DFT results

When a 2D form of In2Te3 (diindium tritelluride) (-2% in-plane biaxial strain) is calculated with DFT (PBEsol), the work function is 5.2 eV. We ran DFT (PBE) on a sheet of FeCl2 and found that its work function is 5.5 eV. When a 2D form of BiBr6V is calculated with r2SCAN meta-GGA (remark: doubtful: the run may have ended in a false, metastable or unconverged electronic or spin state), the work function is 6.3 eV. When a 2D form of NbTe4W (+4% in-plane biaxial strain) is calculated with DFT (PBE), the work function is 4.9 eV. We ran r2SCAN meta-GGA on a 2D form of MoReS4 (-0.8% in-plane biaxial strain) and found that its work function is 4.6 eV. When a 2D form of Bi2GeS2Te2 (+1% in-plane biaxial strain) is calculated with DFT (PBEsol) (remark: doubtful), the work function is 5.4 eV. When a 2D form of TaSe2 (tantalum diselenide) (+1.2% in-plane biaxial strain) is calculated with DFT (PBE), the work function is 5.4 eV. We ran HSEsol on a 2D form of ordered MoSeTe0.5S0.5 (remark: doubtful) and found that its work function is 5.3 eV. We ran DFT (PBEsol) on a sheet of TaSnTe4 and found that its work function is 4.9 eV. When a 2D form of MoS2Se2Sn is calculated with DFT (PBEsol) (remark: doubtful), the work function is 5.5 eV. We ran DFT (PBEsol) on a 2D form of NbSSe (remark: doubtful) and found that its work function is 6.0 eV. We ran revPBE on a 2D form of HfSrTe6 (+4% in-plane biaxial strain) (remark: doubtful) and found that its work function is 5.2 eV. When a sheet of In2BiSbSe3Te3 (on the lattice of BiAs2SbSe3Te3) is calculated with DFT-LDA (remark: doubtful), the work function is 5.8 eV. When a 2D form of AgGaSSe is calculated with DFT (PBE) (remark: doubtful), the work function is 5.6 eV. We ran DFT-LDA on a 2D form of NbS2 (niobium disulphide) and found that its work function is 6.3 eV. When a 2D form of Br8FeZn3 is calculated with DFT (PBEsol), the work function is 5.2 eV. We ran DFT (PBEsol) on a 2D form of As2Br2TaV (-1% in-plane biaxial strain) (remark: doubtful) and found that its work function is 3.9 eV. We ran DFT (PBE) on a 2D form of FeMnTe2 (uniaxial strain of +2% in the sheet plane, transverse to the shortest primitive vector) and found that its work function is 4.3 eV. We ran DFT (PBEsol) on a 2D form of ReSeTe (remark: doubtful) and found that its work function is 3.5 eV. We ran DFT (PBE) on a 2D form of SbSe4V (uniaxial strain of -0.8% in the sheet plane, transverse to the shortest primitive vector) and found that its work function is 5.3 eV. We ran DFT-LDA on a 2D form of ordered W0.5Mo0.5S0.25Te1.75 (remark: doubtful) and found that its work function is 4.7 eV. When a 2D form of LaBr2 (lanthanum dibromide) is calculated with DFT (PBE), the work function is 4.0 eV. We ran r2SCAN meta-GGA on a 2D form of NbSTe3W and found that its work function is 5.1 eV. When a 2D form of TiSe2 (titanium diselenide) is calculated with r2SCAN meta-GGA (remark: doubtful), the work function is 5.4 eV.